Calculated properties

| Compound | Symmetry | System | Theory | Remark | Result | experimental value |
|---|---|---|---|---|---|---|
| B3PAs2 | Imm2 | - | GLLB-SC | - | calculated band gap 1.66 eV | - |
| magnesium iodide | R-3m, rhombohedral | - | GW (G₀W₀@PBE) | - | calculated smallest valence-to-conduction band gap at the same k-point 5.328 eV | - |
| lithium silver chromium oxide Li$_{5}$Ag$_{3}$CrO$_{6}$ | P6$_{3}$cm, hexagonal | - | PBE+U | - | maximum site-projected spin moment 1.990 Bohr magnetons | - |
| niobium phosphide | I4$_{1}$md, tetragonal | uniaxially strained by -1.5% along [001] | optB88-vdW | - | min. optical phonon freq. at Γ (imag. as negative) 165.5 cm^-1 | - |
| zircon-type scandium phosphate | - | +1% (001) biaxial strain | DFT (PBE) | - | strain energy per atom 1.149 meV atom⁻¹; ⟨σ$_{∥}$⟩ (tension positive) 2.075 GPa | - |
| mercury telluride | P6$_{3}$/mmc, hexagonal | - | PBE+D3(BJ) | doubtful | average DOS within approximately ±0.2 eV of the Fermi level 0.187 states/eV per atom | - |
| tin diselenide | - | 2D form, in-plane strain: +6%, biaxial | DFT (PBEsol) | - | strain energy per atom 63.13 meV atom⁻¹; average in-plane stress (tensile positive) 3.585 N/m | - |
| rubidium indium vanadium oxide Rb$_{2}$In$_{2}$V$_{2}$O$_{7}$ | P-31m, trigonal | - | r2SCAN meta-GGA | - | maximum site-projected spin moment 1.820 Bohr magnetons | - |
| Cd$_{5}$SeTe$_{4}$ | I4/mmm, tetragonal | - | PET-OMAD-S (machine-learned potential) | - | G$_{H}$ 22.53 GPa; Hill-averaged Young's modulus 59.45 GPa; single-crystal elastic constant C11 83.00 GPa; single-crystal elastic constant C12 54.00 GPa; single-crystal elastic constant C13 28.47 GPa; single-crystal elastic constant C33 105.0 GPa | - |
| Zn$_{3}$S$_{2}$Se | P3m1, trigonal | +2.4% equibiaxial strain in (11-20), other strain components zero | HSE06@PBE | - | calculated smallest valence-to-conduction band gap at the same k-point 2.122 eV | - |
| HZO | P-4m2, tetragonal | - | DFT-LDA | - | mass density 8.655 g/cm^3; ⟨d$_{NN}$⟩ 2.063 Å | - |
| C15 Laves phase BaPd2 | Fd-3m | +2.4% biaxial strain in the (001) plane | r2SCAN meta-GGA | doubtful | average DOS within approximately ±0.2 eV of the Fermi level 0.174 states/eV per atom | - |
| potassium yttrium tin oxide KYSn$_{2}$O$_{6}$ | Amm2, orthorhombic | 5 GPa | DFT-LDA | - | effective mass of electrons 0.25 mₑ | - |
| SnSi$_{5}$C$_{6}$ | P3m1, trigonal | - | GW (G₀W₀@PBEsol) | - | calculated band gap 1.46 eV | - |
| Cs$_{2}$Rb$_{2}$PCl | R-3m, rhombohedral | - | DFT-LDA | doubtful: the gap is so narrow that the bands may be crossed or inverted | calculated smallest valence-to-conduction band gap at the same k-point 0.406 eV | - |
| gallium-II | I-43d, cubic | uniaxially strained by -1.5% along [110] | DFT-LDA | - | average DOS within approximately ±0.2 eV of the Fermi level 0.427 states/eV per atom | - |
| hcp indium | - | - | DFT (PBEsol) | - | average DOS within approximately ±0.2 eV of the Fermi level 0.474 states/eV per atom; mean Fermi velocity ⟨v$_{F}$⟩ 13.32 10⁵ m/s; G$_{H}$ 4.08 GPa; Hill-averaged Young's modulus 11.85 GPa; single-crystal elastic constant C11 45.89 GPa; single-crystal elastic constant C12 41.10 GPa | In (body-centred tetragonal, I4/mmm): Young's modulus = 10.6 GPa (293 K); In (face-centred tetragonal, I4/mmm): shear modulus = 3.73 GPa |
| fcc nickel | - | spin-paired calculation | RPBE | doubtful | average DOS within approximately ±0.4 eV of the Fermi level 2.221 states/eV per atom | - |
| Ga$_{3}$P$_{2}$Sb | P3m1, trigonal | - | DFT (PBEsol) | - | bulk modulus B$_{0}$ 69 GPa | - |
| Cr$_{2}$CN | P-6m2, hexagonal | +2.4% (10-10) biaxial strain | DFT (PBEsol) | - | mean atomic volume 8.2 Å^3/atom | - |
| BiAl3O6 | R3 | - | r2SCAN meta-GGA | without LO-TO splitting | highest-frequency Γ mode without LO–TO splitting 755 cm^-1 | - |
| barium bismuth arsenide Ba$_{4}$BiAs | Cmcm, orthorhombic | +2.25% equibiaxial strain in (100), other strain components zero | PET-OMAD-S (machine-learned potential) | - | strain energy per atom 8.029 meV atom⁻¹; ⟨σ$_{∥}$⟩ (tension positive) 1.357 GPa | - |
| Ni-Au-Mg compound NiAuMg$_{2}$ | P4/mmm, tetragonal | +1% (110) biaxial strain | DFT (PBE) | - | mean atomic volume 16.3 Å^3/atom | - |
| rock-salt potassium chloride | Fm-3m, cubic | - | DFT (PBEsol) | - | unit-cell parameter a 6.217 Å; mass density 2.061 g/cm^3; ⟨d$_{NN}$⟩ 3.108 Å | a = 6.28 Å (298 K, x-ray diffraction), density = 2 g/cm³ (sylvite) |